Simulation summary

According to PBEsol, InP (thickness 0.95 um, dopant conc. 1E+15 cm-3) has an energy relative to the phase-separated binaries of 0.0 meV per atom.